PET-OMat-S (machine-learned potential) run on trigonal RbNaAsH (#156) finished: lowest optical-branch frequency at the BZ center (negative for an imaginary mode) = 54.89 cm^-1
MACE-MPA-0 (machine-learned potential) run on Sr2Sb2O2S3 (C2/m) finished: lowest optical-branch frequency at the BZ center (negative for an imaginary mode) = -61.28 cm^-1
hybrid DFT (HSE06) run on Heusler MnCo2Sn, under uniaxial strain of -3% in the [110] direction (remark: doubtful) finished: lowest optical-branch frequency at the BZ center (negative for an imaginary mode) = 151.8 cm^-1
DFT (r2SCAN) run on Al3BN2P2 (P-4m2), at 12 GPa finished: lowest optical-branch frequency at the BZ center (negative for an imaginary mode) = 171.3 cm^-1
DFT (LDA) run on trigonal Ba2TeCl2 (#164) finished: lowest optical-branch frequency at the BZ center (negative for an imaginary mode) = 69.13 cm^-1
DFT-PBEsol run on trigonal TiMo3Si2C6 (#156), under uniaxial strain of +0.75% in the [0001] direction finished: lowest optical-branch frequency at the BZ center (negative for an imaginary mode) = 43.88 cm^-1
EAM (force field) run on ZrW2Mo5 (I4/mmm) finished: lowest optical-branch frequency at the BZ center (negative for an imaginary mode) = 131.2 cm^-1
MACE-MPA-0 (machine-learned potential) run on monoclinic Mn5Ir (#12) (remark: not the ground state) finished: lowest optical-branch frequency at the BZ center (negative for an imaginary mode) = 70.41 cm^-1